Computed values

IrPtNi6Si8 (space group Pm), +1.2% biaxial strain in the (001) plane; PBEsol; volume per atom: 12.7 Å^3/atom
ordered In₀.₇₅Ga₀.₂₅P₀.₂₅Sb₀.₇₅ (space group Pmm2); PBEsol; volume per atom: 30.6 Å^3/atom
CaAl₂ZrO₆ (space group P4/mmm); AM05; volume per atom: 9.8 Å^3/atom
GdCoGe (space group Pnma); PBE+U; volume per atom: 18.0 Å^3/atom